## CrWN2 in P-6m2, -0.5% biaxial strain in the (0001) plane
LDA results
magnetic moment: 0.00 μ_B/atom

## HfO2 in P42/nmc
r2SCAN results
stiffness matrix element C33: 317.8 GPa
stiffness matrix element C44: 17.98 GPa
Voigt-Reuss-Hill Poisson ratio ν_VRH: 0.357
experimental value: HfO2 (phase not stated): Poisson's ratio = 0.2

## CaLa2NbO6 in P21/c
PBE results
E_f: -3.03 eV/atom

## monoclinic Mg5MnSe2Te4 in Cm, lattice fixed to that of Cd5MnSe2Te4
PBE results
average distance from each atom to its closest neighbor: 2.699 angstrom
avg. NN distance at the Mg site (4 neighbors): 2.804 angstrom